Simulation summary

orthorhombic Ag2GeS3 [Cmc21], (010) face, film 7.0 angstroms in thickness
functional: DFT (PBEsol)
electron affinity (EA): 4.40 eV

B1 OZn, (001) face, film 10.8 angstroms in thickness
functional: DFT (PBE)
electron affinity (EA): 4.46 eV
measured: OZn (P63mc): electron affinity 4.3 eV (n-type)

O2Sn, slab model of the (001) surface, approximately 8 Å thick, with S on the outermost O sites
functional: DFT (PBE)
electron affinity (EA): 5.71 eV

MgTa2O6 [P42/mnm], (001) surface, 4.6 Å film
functional: DFT (PBEsol)
electron affinity (EA): 5.77 eV

Se2Zr, two-dimensional (2D) nanosheet
functional: DFT (PBEsol)
electron affinity (EA): 5.20 eV

SnSi2 [I41/amd], (101) surface, 12.0 Å film, hydrogen-capped
functional: DFT (r2SCAN)
electron affinity (EA): 3.70 eV

trigonal PbSSeZn [P3m1], (11-20) face, film 3.9 angstroms in thickness
functional: DFT (PBEsol)
remark: doubtful: the cells may differ in a second way, such as a distortion that only some of them made, so their differences needn't come from the stated change
electron affinity (EA): 2.46 eV

monoclinic S6Sn2Zr [C2/m], two-dimensional (2D) nanosheet, 1 monolayer
functional: DFT (LDA)
electron affinity (EA): 5.95 eV